First-principles data

## PbSi3C2Ge2 (P3m1), at 6 GPa
rSCAN results
calculated band gap: 0.00 eV

## Dy3Ni3P4 (I-43d)
PBE results
lattice constant a: 8.796 Å

## ordered Ge0.25Si0.75O2 (P-4m2, tetragonal), at a pressure of 6 GPa
PBE results
change in volume: -3.992 %

## cadmium telluride CdTe (P6422, hexagonal)
GW (G0W0@PBE) results
remark: doubtful: the step to a band edge, which was taken from another method's bands, may not hold here
calculated band gap: 0.69 eV
lab value: CdTe (phase not stated): band gap = 1.5 eV (rounded value)

## CuAu-ordered GaSb0.5As0.5, biaxially strained by -0.8% in the (110) plane
PBE results
energy relative to the unstrained cell: 0.967 meV/atom
mean in-plane stress, positive in tension: -0.702 GPa

## iron rhodium nitride Fe3RhN (Pm-3m, cubic), biaxially strained by +0.8% in the (111) plane
PBE results
remark: doubtful
volume: 11.5 Å³ per atom

## Ti2SiGe (Pmmm)
r2SCAN results
formation energy: -0.49 eV per atom

## FeISb (Pmn21, orthorhombic)
PBEsol results
remark: doubtful: the gap is so narrow that the bands may be inverted
hole mass (harmonic mean over directions): 0.667 m_e